r2SCAN predicts that the (111) facet of Dy1 Tl3 (Pm3̄m, No. 221) has a surface formation energy of 0.57 J m⁻².
r2SCAN gives Hf4 N1 (Pmna, No. 53) a bulk modulus B0 of 144 GPa.